Simulation summary

[PBEsol] MnSe2Zn(11-20) slab (space group #156), 4.0 Å film: net spin moment = 1.25 μ_B/atom
[PBE] Ni: net spin moment = 0.65 μ_B/atom [experiment: saturation moment per atom = 0.606 μB (fcc, 0 K)]
[PBEsol] Fe3Re(0001) slab (space group #194), 4.0 Å film: net spin moment = 0.60 μ_B/atom
[PBE] Co2Fe3Ni (space group #65): net spin moment = 2.05 μ_B/atom
[LDA] MnNiSe2 (space group #160), nanosheet, 1 layer: net spin moment = 0.82 μ_B/atom
[r²SCAN] Pd5Ni (space group P-3m1), (10-10) surface, 9.6 Å film: net spin moment = 0.48 μ_B/atom
[PBE+D3(BJ)] YMoSe3 (space group P3m1): net spin moment = 0.24 μ_B/atom
[r²SCAN] TiVO4 (space group Cmmm): net spin moment = 0.17 μ_B/atom